Computed values

| Crystal | System | Theory | Remark | Nuclear quadrupole coupling constant C_Q of ¹⁷O [MHz] |
|---|---|---|---|---|
| amorphous In-Ga-Zn oxide (In:Ga:Zn = 1:3:2) | O atom (bonded to 1 In, 1 Ga and 2 Zn; 3.30 Å from the defect) at interstitial H (charge -1; as a hydroxyl; nearest metals Ga at 2.4 Å, Ga at 2.5 Å, Zn at 2.6 Å, Zn at 2.7 Å and In at 2.8 Å) | HSE06 on r²SCAN geometries | such values missed their lab check; a learned potential made the glass; metals trap two of the electrons, and in HSE06 such forms are almost never as stable as charge +1 | -2.15 |